Computed values

## LaNb2Ru2 (I4/mmm)
r²SCAN results
reflectance trough wavelength: 460 nm
R at the reflectance dip: 51 %

## SrMnGe2 (P21/m)
r²SCAN results
density of states at the Fermi energy: 0.33 per eV per atom

## orthorhombic Y₅GaBi₂ (Pnma)
r2SCAN+rVV10 results
Y 4d electron count per atom (filled states): 2.0
centre of gravity of the occupied Y 4d states with respect to the Fermi energy: -1.76 eV
Ga 4s electron count per atom (filled states): 1.2
centre of gravity of the occupied Ga 4s states with respect to the Fermi energy: -6.26 eV
Ga 4p electron count per atom (filled states): 2.7
centre of gravity of the occupied Ga 4p states with respect to the Fermi energy: -1.46 eV

## triclinic C₁₅H₁₀BrFO₃S (P1̄)
r²SCAN results
non-SOC r2SCAN band gap: 3.43 eV